Simulation summary

(110) AlRu2Sc3 surface [P4/mmm, tetragonal], 9.1 Å thick layer / optB88-vdW (remark: doubtful) / density of states within about 0.2 eV of the Fermi energy: 0.762 states/eV per atom